Calculated properties

Si, F interstitial defect next to substitutional S, total magnetic moment 0 μB for q = +1 and 1 μB for q = 0; DD-r2SCAN (remark: it has rearranged away from the named sites; such values missed their lab check); emission linewidth at 0 K for electron capture by the +1 charge state 0.05 eV; emission bandwidth at 0 K for hole capture by a center of charge 0 0.06 eV
monoclinic HfO₂ (space group P2₁/c), Fe interstitial defect, total magnetic moment 4 μB for q = +2 and 3 μB for q = +1; HISS (remark: the host also self-traps holes; such values missed their lab check); emission bandwidth at 0 K for hole capture by a center of charge +1 0.53 eV